DFT results

crystal & system & functional & remark & log k (base 10, k in s⁻¹) for the surface reaction from the adsorbed state at 250 °C & log10 of the backward rate constant (s⁻¹) at 250 °C & log10 of the reactive sticking coefficient at 250 °C \\
\hline
amorphous SiO2 with 4.1 OH per nm² & reaction O-H* + Ti(NMe2)4 → O-Ti(NMe2)3* + HNMe2 (Ti(NMe2)4 = tetrakis(dimethylamido)titanium), 1.45 nm² cell, gas at 10 Pa & transition-state theory on HSE06-D3(BJ)//r2SCAN+rVV10 & r2SCAN+rVV10 missed its lab check on sticking probabilities; a higher saddle may lie on the way; an unconfirmed saddle; one patch of a glass that a learned potential made; the saddle may be that of another motion; the slab has a lower form; with estimated vibrations & 9.9 & 10.8 & 0.0 \\